DD-r2SCANH gives tetragonal HfGeO4 (P4/nbm, tetragonal) an optical transition energy (median) of 12.22 eV.
r2SCAN predicts that IrAsTe (P213) has an optical transition energy (median) of 3.736 eV.
HSE06 predicts that monoclinic Zn4Cd2S3Se3 (Cm, monoclinic) has an optical transition energy (median) of 6.769 eV.
HSE06 predicts that tetragonal Cs2TeCl4I2 (I4/mmm, tetragonal) has an optical transition energy (median) of 5.614 eV.
N12-SX predicts that triclinic ordered ZnAl0.25In0.75NO (P1, triclinic) has an optical transition energy (median) of 8.110 eV.
HSE06 gives monoclinic TeSe2O6 (P21/c, monoclinic) an optical transition energy (median) of 6.839 eV.
r2SCAN predicts that NaLiTi2Ir2Sn2 (P-4m2) has an optical transition energy (median) of 3.159 eV and an excess enthalpy over a mechanical mixture of F-43m LiTiIrSn and F-43m NaTiIrSn of 7.980 meV atom⁻¹.
PBEsol predicts that Ca6SnSiNF (F-43m) has an optical transition energy (median) of 1.917 eV.
PBEsol gives BaTeS3 (Pnma) an optical transition energy (median) of 4.161 eV.
r2SCAN predicts that triclinic Os2RuP12 (P-1, triclinic) has an optical transition energy (median) of 4.512 eV and an excess enthalpy over a mechanical mixture of P-1 OsP4 and P-1 RuP4 of 1.352 meV atom⁻¹.
DD-RSH-CAM gives orthorhombic AgZnCsS2 (Cmme, orthorhombic) an optical transition energy (median) of 7.720 eV.
HSE06+BSE predicts that trigonal TiCuNaF6 (P312, trigonal) has an optical transition energy (median) of 4.509 eV.